Computed values

At the HSE06 level, interstitial C at the interfaces of SiO₂ with both polar surfaces of 4H-SiC (6.1 Å into the 4H-SiC from interface 2, the C face, (000-1), of 4H-SiC against SiO2, bonded to 1 C + 2 Si at charge +2, bonded to 4 Si at charge -2) (remark: one site in one model; a lower state of another sort isn't counted; the defect moves or rebonds away from this site; this method missed its lab check) shows a transition level above valence band of 4H-SiC (0/-1) of 2.60 eV, a transition level below conduction band of 4H-SiC (0/-1) of 0.54 eV, a transition level above valence band of amorphous SiO2 (0/-1) of 5.04 eV, a transition level below conduction band of amorphous SiO2 (0/-1) of 2.43 eV, a transition level above valence band of 4H-SiC (-1/-2) of 2.69 eV and a transition level below conduction band of 4H-SiC (-1/-2) of 0.44 eV.
According to r2SCAN, an O-vacancy defect near the Al₂O₃–4H-SiC(0001) interface (interface 2 between 4H-SiC (C face, (0001̄)) and amorphous Al₂O₃, 2.2 Å into the Al₂O₃, 3 Al nearest neighbours) (remark: one site in one model; includes a wider rearrangement of the stack; not converged with the cell's size; a lower structure may be missing; the same calculation in HSE06 missed its lab check) has a transition level above valence band of 4H-SiC (+2/0) of 1.33 eV.